DFT results

Formula	Space group	Case	Method	Result
CaLa2SnN	P2/m	S substituting for N, 1 in 6	r2SCAN meta-GGA	a-axis lattice constant 4.990 Å; lattice constant b 5.167 Å; length of lattice vector c 5.165 Å; average nearest-neighbor distance at the 6-coordinate dopant site 2.740 Å; volumetric strain based on volume per atom 3.697 %
Co$_{2}$PtTe$_{6}$(10-10) surface	P-31m	slab thickness = 11.6 Å	r2SCAN meta-GGA	work function φ 4.97 eV
Mg$_{3}$La$_{4}$Ge(1 1 0) surface	P4/mmm	slab thickness = 5.6 Å	r²SCAN+SOC	D(E) averaged from about 0.2 eV below to about 0.2 eV above E$_{F}$ 1.081 states/eV per atom
FeRhSe$_{2}$	P-4m2	tellurium atom occupying a selenium lattice site (Te$_\text{Se}$), 25% Te doping	SG4	D(E) averaged from about 0.4 eV below to about 0.4 eV above E$_{F}$ 0.692 states/eV per atom
Cs2RuCl4Br2	I4/mmm	-	DFT (PBEsol)	net spin moment 0.22 Bohr magnetons per atom
Ti2NiPd	Cmmm	-	r²SCAN+rVV10	D(E) averaged from about 0.4 eV below to about 0.4 eV above E$_{F}$ 1.185 states/eV per atom
Sc$_{2}$Te$_{3}$(11-20) surface	R-3	slab thickness = 10.6 Å	vdW-DF3-opt1	E$_{vac}$ − E$_{CBM}$ 5.04 eV
EuSnF7	P21	-	SevenNet-l3i5 (machine-learned potential)	E$_{form}$ -2.98 eV/atom